Calculated properties

Formula & Symmetry & System & Method & Result & experiment \\
\hline
GaN & - & light: 405, lifetime: 1, gap: G0W0, bands: semilocal & a photovoltaic cell's simulation (drift-diffusion, with G0W0's gap and AMSET on r2SCAN's bands) & optical-to-electrical conversion efficiency under 405 nm laser irradiation 0.00 % & - \\
Ba10Gd3Y2Cu15O35 & Pmmm & - & r²SCAN & largest site-resolved magnetic moment 6.88 μB; saturation magnetisation μ_0M_s 0.00 T; magnitude of the spin polarization at the Fermi level 0.00 %; ferromagnetic stabilization energy relative to the lowest competing magnetic order -95 meV per magnetic atom & - \\
NiS3O9 & Cc & - & r2SCAN+U & volumetric mass density 2.75 g/cm^3; E_compound − E_competing phases 43 meV atom⁻¹ & - \\
ordered Hf1.5Zr0.5C & R-3m & - & r²SCAN & bulk modulus 147 GPa & - \\
Sr3Ga2O6 & I4/mmm & - & HSE06 & calculated E_g (direct) 3.57 eV & - \\
Al2TeSe2 & Cc & - & r²SCAN & atomic volume 27.6 Å³ per atom & - \\
SrLa4H10 & R-3m & - & the RPA on the volume (on r2SCAN's orbitals) & V_0 (RPA) 15.08 Å³ per atom & - \\
CoSn3 & I41/acd & - & r²SCAN & bulk modulus 53 GPa & - \\
Zr8Bi & Cmcm & - & r²SCAN & atomic volume 23.5 Å³ per atom & - \\
Y2Hf2N3 & R-3m & - & r²SCAN & atomic volume 15.0 Å³ per atom & - \\
EuIr2Si2 & I4/mmm & (105) slab & r²SCAN & E_surf 1.65 J m-2 & - \\
As2O3 & P21 & - & the RPA on formation and cohesion (on r2SCAN's orbitals) & RPA atomization energy per atom 3.95 eV/atom; ACFDT-RPA formation energy -1.35 eV/atom & As2O3 (phase not stated): cohesive energy = 4.16 eV per atom (heats of formation), formation enthalpy = -1.362 eV/atom (298 K) \\
Li2SiS3 & Cmc21 & - & HSE06 & calculated band gap 4.14 eV & - \\
Fe3GaAl2 & Pmmm & - & r²SCAN & volumetric mass density 6.38 g/cm^3; E_compound − E_competing phases 47 meV atom⁻¹; cohesive energy per atom 4.17 eV/atom; Fermi-level density of states 0.22 per eV per atom & - \\
LiCu3Si & Cmcm & - & the RPA on formation and cohesion (on r2SCAN's orbitals) & RPA atomization energy per atom 3.26 eV/atom; ACFDT-RPA formation energy -0.13 eV/atom & - \\
Rb3Au2Br & I4/mmm & - & HSE06 & calculated E_g (direct) 3.24 eV & - \\